formula  space group  case  method  result  measured
zirconium titanate  P2<sub>1</sub>  -  r2SCAN meta-GGA  lattice constant a 4.876 Å; lattice constant b 4.977 Å; lattice constant c 5.130 Å; density 5.418 g/cm³; mean distance to the nearest neighbour 1.968 Å; β of the conventional cell 90.07 °  ZrTiO4 (orthorhombic, Pbcn): density 5.15 g/cm³ (theoretical density from unit cell)
HgZnS2  Pna21  (010) surface, 11.9 Å film  HSE12s  ionization potential 6.58 eV  -
Ir<sub>7</sub>Ti<sub>4</sub>Si<sub>6</sub>  Im-3m  magnesium dopant on a titanium site, 1-in-8 replacement  r²SCAN+D3(BJ)-ATM  substitution energy 0.50 eV  -
potassium dichloroiodate  C2/c  -  SevenNet-l3i5 (machine-learned potential)  energy of formation -1.17 eV per atom  -